[DFT-HSE06] PtZn6O8 [Pnnm]: calculated minimum direct energy gap = 2.57 eV, calculated band-gap energy (incl. SOC) = 2.43 eV, volumetric mass density = 6.84 g/cc, decomposition energy (negative if stable) = 16 meV per atom
[DFT-r2SCAN] Hf4O5 [I4/m]: average volume per atom = 12.2 Å^3/atom
[r2SCAN+rVV10] SrBa3Te2Se2(10-1) slab [Pm]: surface energy γ = 0.41 J/m2
[PBEsol against the same mixture relaxed again] V48Ga15BC16 [Pmm2], compare: mixture: ΔE vs. competing-phase mixture (PBEsol) = 2 meV per atom
[DFT-r2SCAN] In8Cd4CuAg4Li3S20 [I-4]: ΔHf = -0.77 eV per atom
[r2SCAN+rVV10] BiAu3Pd4(114) slab [I4/mmm]: work function Φ = 4.79 eV
[r2SCAN+rVV10] Ba3AuO4 [Pmma]: volumetric mass density = 7.39 g/cc, decomposition energy (negative if stable) = 23 meV per atom, cohesive energy Ec = 5.02 eV per atom
[DFT-HSE06] Ca3TeO6 [P21/c]: calculated VBM–CBM gap = 5.58 eV
[DFT-r2SCAN] Sn4Pt4Mn5Li3 [P-43m]: volumetric mass density = 9.99 g/cc, decomposition energy (negative if stable) = 29 meV per atom, cohesive energy Ec = 4.07 eV per atom, D(EF) = 0.29 per eV per atom
[r2SCAN+rVV10] Na2ZnSi5 [I-42d]: volumetric mass density = 2.79 g/cc, decomposition energy (negative if stable) = 4 meV per atom, cohesive energy Ec = 3.54 eV per atom
[r2SCAN+rVV10] UBa3O6(11-20) slab [R-3] (remark: perhaps lowered by a distortion): surface energy γ = 0.79 J/m2
[DFT-r2SCAN] Al4AuAg5Si4O18 [I41/amd]: calculated VBM–CBM gap = 1.04 eV
[DFT-r2SCAN] PtNi5N2 [Cmmm]: average volume per atom = 10.2 Å^3/atom
[DFT-r2SCAN] VPaO5 [P21/c]: decomposition energy per O2 released = 3.84 eV per molecule, first-stage gravimetric O2 release capacity = 1.5 %
[DFT-r2SCAN] NbZr2Ge2 [Immm]: G = 74 GPa, E = 188 GPa
[r2SCAN+rVV10] Rb2GdLuO4 [P2/m]: total magnetic moment per atom = 0.00 Bohr magnetons per atom
[DFT-r2SCAN] GaSc2Te(10-10) slab [P63/mmc]: work function Φ = 4.14 eV
[DFT-r2SCAN] V24Sc6C25 [Cm]: ΔHf = -0.64 eV per atom
[r2SCANh] Ga7In8SbP16 [R3m]: average volume per atom = 23.3 Å^3/atom
[DFT-r2SCAN] Ti39N41 [P-3m1]: average volume per atom = 9.5 Å^3/atom
[DFT-r2SCAN] ZrCr2C6Te4 [P-3m1] (remark: the magnetic order is undecided): total magnetic moment per atom = 0.48 Bohr magnetons per atom
[DFT-r2SCAN] Ni3Zr6NaAs7(0001) slab [P-6m2], without spin polarization: surface energy γ = 0.54 J/m2
[DFT-HSE06] pyrite FeS2 [Pa-3]: HSE06 bulk modulus = 132 GPa, shear modulus calculated with the HSE06 hybrid functional = 139 GPa, Young's modulus E from the HSE06 hybrid functional = 309 GPa [experiment: bulk modulus = 140 GPa (pyrite, 298 K), shear modulus = 125.7 GPa (pyrite, 298 K, isotropic average), Young's modulus = 299.9 GPa (pyrite)]
[r2SCAN+rVV10] Al3LuTe6 [P-31c]: G = 10 GPa, E = 23 GPa
[r2SCAN+rVV10] Sr5CsN10 [Cmme]: particle elongation (Gibbs–Wulff construction) = 1.27, flatness of the minimum-surface-energy crystal shape = 3.59, proportion of the equilibrium particle surface occupied by the dominant facet type = 65 %, average surface energy of the equilibrium crystal shape = 0.26 J/m2, formation energy ΔEf for a 5 nm crystallite = -0.603 eV per atom, sphericity of the Wulff shape = 0.65
[r2SCAN+rVV10] AlN(100) slab [Fm-3m], atoms: as cut, against: Si: ionization potential (semilocal DFT) = 4.26 eV, electron affinity χ from a semilocal functional = -1.32 eV [experiment: AlN (P63mc): ionisation energy = 9.5 eV (air-exposed epitaxial film, unchanged after sputter and anneal, synchrotron ARUPS), electron affinity = 1.9 eV]
[r2SCAN+rVV10] (H3O)Ti2O3(HF)F3·2H2O(001) slab [P-1]: ionization potential (semilocal DFT) = 8.86 eV, electron affinity χ from a semilocal functional = 6.39 eV
[DFT-r2SCAN] GaCoCe [Pnma]: G = 51 GPa, E = 123 GPa
[DFT-r2SCAN] Ti6C2O [P42/mnm]: bulk modulus K = 196 GPa
[DFT-r2SCAN] VScMnO4 [P4122]: volumetric mass density = 4.46 g/cc, decomposition energy (negative if stable) = 9 meV per atom, cohesive energy Ec = 6.21 eV per atom
[DFT-r2SCAN] TiMn2O6 [Pnnm]: bulk modulus K = 247 GPa
[a learned potential, on a structure that the potential relaxed and DFT didn't] CdBi [Cmcm]: equilibrium volume V0 from ML force field relaxation only (no DFT relaxation) = 32.06 Å^3/atom, ΔEf with both energy and relaxation from an ML potential instead of DFT = 0.127 eV per atom, MLP-predicted formation energy with respect to competing phases for a structure relaxed by the MLP only, without DFT = 127 meV per atom